Simulation summary

With rev-vdW-DF2, we obtain for the band of the Si-O stretch of OH bonded to Si (mixed with the motion of the slab's own bonds; bend of OH bonded to Si; the higher in wavenumber of 2 such; one mode per cell) at the reacting site after the step O-HfI3* + H → O-HfI2* + HI (earlier: HfI4 binds at O-H and loses I as HI) on hydroxylated α-cristobalite SiO2(101) (single silanols, 4.9 OH/nm²) (1.6 nm² cell) (remark: not checked against measurements; the product may have lower forms) an infrared intensity (per cell, field normal to the surface) of 5.8 km/mol.

Calculations on a complex of Mg substituting for Hf and Mg substituting for Hf in Hf1 O2 (#29) (charge -1, spin 1/2, about C1 symmetry, nucleus: Mg with 7 O at 1.95 to 2.35 Å, part of the defect, 2.06 Å from the atom with the most spin) with DD-PBE0 on HSE06 geometries (remark: this charge is never the stable one; the electron may be partly the host's own; the isotropic part lacks core polarization) yield an isotropic ²⁵Mg hyperfine coupling a of 0.92 MHz and an axial ²⁵Mg hyperfine coupling b (A∥ = a + 2b) of -0.30 MHz.